crystal, symmetry, functional, result
Cu2 Ge1 In1, P2_1/m, r²SCAN, interband ε2 (0.5 eV) 73; interband ε2 (0.75 eV) 47; interband ε2 (1 eV) 37; interband ε2 (1.25 eV) 38; interband ε2 (1.5 eV) 32; interband ε2 (2 eV) 23
Ir2 Pt1 Rh8, C2/m, r²SCAN, colour CIELAB (L*) 92; colour CIELAB (a*) -1; colour CIELAB (b*) 3; colour CIELAB (C*) 3